Computed values

compound  space group  system  method  energy required to liberate one H₂O molecule [eV per molecule]  first-stage gravimetric H₂O release capacity [%]
Mg₂(OH)₃Cl  Pmn2₁  species: H2O  r2SCAN+rVV10  1.16  13.3